Simulation summary

According to harmonic transition-state theory on RPBE//rev-vdW-DF2, WO₂(ads) → WO(ads) + O(ads) on tetragonal WSi₂(112) (Si termination, O precoverage 12.1 nm⁻²) (1.24 nm² cell) (remark: the surface itself rearranges; the layer rearranges into a higher form than its reference, and a lower one may exist; may include a further rebuilding of the surface; no saddle, and the path may rise further) has a log10 of the backward rate constant in s⁻¹ (300 °C, per site at unit coverages) of 6.8.
According to harmonic transition-state theory on optB88-vdW//rev-vdW-DF2, the reaction Rh(EtCp)* → Rh(cyclo[C(CHCH3)CHCHCHCH])* + H* on Rh(100) (remark: the same calculation in rev-vdW-DF2 missed its lab check on barriers; an adsorbate's ring lies on the surface, and has nearly left its metal) has a log10 of the backward rate constant in s⁻¹ (300 °C, per site at unit coverages) of 1.6.
At the harmonic transition-state theory on RPBE//rev-vdW-DF2 level, HCO* → CH* + O* on Si/Ti-terminated Ti₅Si₃(0001) (remark: the program warned about an electronic state; an adsorbed atom has sunk below the surface) shows a log10 of the backward rate constant in s⁻¹ (300 °C, per site at unit coverages) of -10.0.
At the harmonic transition-state theory on r²SCAN+rVV10//rev-vdW-DF2 level, the decomposition of HCOOH* to CHOH* + O* over Ru(0001) in the presence of coadsorbed cyclopentadienyl (Cp) at 1.9 nm⁻² (1.59 nm² cell) (remark: the same calculation in rev-vdW-DF2 missed its lab check on clean surfaces' barriers; an adsorbed state may be short-lived) shows a log10 of the backward rate constant in s⁻¹ (300 °C, per site at unit coverages) of 0.6.
According to harmonic transition-state theory on RPBE//rev-vdW-DF2, the reaction IrCp(CO)2* → Ir(cyclo[CCHCHCHCH])(CO)2* + H* on Si-terminated IrSi(011) (axes b < a < c) (remark: an adsorbate's ring lies on the surface, and has nearly left its metal) has a log10 of the backward rate constant in s⁻¹ (300 °C, per site at unit coverages) of 4.4.
According to harmonic transition-state theory on rev-vdW-DF2, the reaction NiCp(NO)* → Ni(cyclo[CCHCHCHCH])(NO)* + H* on Ni-terminated δ-Ni2Si(100) (axes b < a < c) precovered with 15.3 Si per nm² (1.05 nm² cell) (remark: this method missed its lab check on clean surfaces' barriers; the surface itself rearranges; an adsorbed state may be short-lived; a lower path, on which other bonds change too, may exist) has a log10 of the backward rate constant in s⁻¹ (300 °C, per site at unit coverages) of -8.9.
At the harmonic transition-state theory on rev-vdW-DF2 level, the reaction MoCp(CO)2* → Mo(CO)2* + (Cp)* on Mo(110) precovered with 11.4 O per nm² (1.75 nm² cell) (remark: this method missed its lab check on clean surfaces' barriers; the layer rearranges into a higher form than its reference, and a lower one may exist; the layer has a lower arrangement that the search missed; the barrier may be far too high, as the path may not begin at the reactant's lowest pose; the surface itself rearranges; the saddle is mainly another motion than the bond's breaking) shows a log10 of the backward rate constant in s⁻¹ (300 °C, per site at unit coverages) of 1.2.
According to harmonic transition-state theory on RPBE//rev-vdW-DF2, decomposition of adsorbed tetramethylethylenediamine into CH₃N(CH₃)CH₂CHN(CH₃)CH₃* and H* on Co/Si-terminated CoSi₂(110) (tmeda: tetramethylethylenediamine) has a log10 of the backward rate constant in s⁻¹ (300 °C, per site at unit coverages) of 6.8 and a log10 of the reaction probability per collision from the gas (300 °C) of -14.0.